According to r2SCAN+D3(BJ), As2Te (space group P-3m1, no. 164) (P = 1 GPa) has an a of 3.908 Å, a c of 16.41 Å, a density of 6.371 g/cm^3, a mean NN distance of 2.706 Å, a shortest Te–neighbor distance in the first coordination shell of 2.784 Å and a first-shell Te bond distance (max.) of 2.944 Å.
According to GGA-PBEsol, GeHf2O8Sn (space group I-4m2, no. 119) has a theoretical bandgap energy of 3.16 eV.
At the DFT-LDA level, FPbSbZn (space group P4/nmm, no. 129) shows a theoretical bandgap energy of 0.00 eV.
At the GGA-PBEsol level, Cd4HgTe6Zn (space group P3m1, no. 156) ([0001] axis strained uniaxially by +2%) shows a strain energy of 2.346 meV atom⁻¹ and a uniaxial stress (tension positive) of 1.206 GPa.
According to TPSS, CNTaV (space group R-3m, no. 166) (remark: doubtful: it includes the strain energy of another functional's geometry) has a formation energy from the elements of -0.79 eV atom⁻¹.
At the r²SCAN level, Fe2Se6Sr (space group P-31m, no. 162) (P = 1 GPa) (remark: doubtful) shows a volume per atom of 23.9 Å^3/atom.
At the LAK level, Ba2S6SeSn (space group Pmn2_1, no. 31) shows a CBM effective mass of 0.36 m₀.
According to PET-OMat-S (machine-learned potential), NiAgGa4 (space group P4/mmm) (-3% uniaxial strain along [001], other dimensions held) has a strain energy of 4.771 meV atom⁻¹ and a uniaxial stress (tension positive) of -3.025 GPa.
At the GGA-PBEsol level, PdSiZr (space group P-62m, no. 189) (remark: without LO-TO splitting) shows a highest optical phonon frequency at Γ of 364 cm^-1.
According to SG4, RuTa15 (space group Pm-3m, no. 221) has a theoretical bandgap energy of 0.00 eV.
At the GGA-PBEsol level, AgNi3Cu2 (space group P-3m1) shows a theoretical bandgap energy of 0.00 eV.
At the r²SCAN level, CaO5Si2 (space group C2/c, no. 15) (in the CaGe2O5 lattice) shows a CBM effective mass of 0.40 m₀.